Formula	Space group	Functional	Remark	Formation energy per atom [eV/atom]
orthorhombic TiNiCu	Cmcm, no. 63	AM05	doubtful: it includes the strain energy of another functional's geometry	-0.25
hexagonal osmium diboride	-	r²SCAN+SOC	-	-0.20
tetragonal IrRhIn₂	P4/mmm, no. 123	DFT-HSE06	-	-0.43
tetragonal Ru₂PtIn	I4/mmm, no. 139	DFT-PBEsol	-	0.12
rhombohedral LaAlIn₂O₆	R3̄, no. 148	SevenNet-0 (machine-learned potential)	-	-2.35
orthorhombic Na₃TlI₄	Cmmm, no. 65	DFT-r2SCAN	-	-1.40
trigonal PbCr₂O₆	P3̄1m, no. 162	SOGGA	-	-1.63
CuSn	P21/m	r²SCAN+rVV10	-	0.06
rhombohedral HfTeHBr	R3m, no. 160	vdW-DF3-opt1	-	-1.07
monoclinic ordered La₂Pt₂Mg₀.₅Cd₀.₅	C2/m, no. 12	SG4	-	-0.86
rhombohedral Bi₃InSe₆	R3m, no. 160	optB88-vdW	-	-0.40
trigonal SrLaAg₂Bi₂	P3̄m1, no. 164	optPBE-vdW	-	-0.61
rhombohedral NbMoCN	R3m, no. 160	DFT-PBEsol	-	-0.54
ZrSi5C6	R3	DFT-PBEsol	-	-0.15
triclinic Na₂InSbIBr₅	P1, no. 1	DFT (LDA)	doubtful: it includes the strain energy of another functional's geometry	-1.17
LiAg4H5	I4/m	SevenNet-l3i5 (machine-learned potential)	-	0.16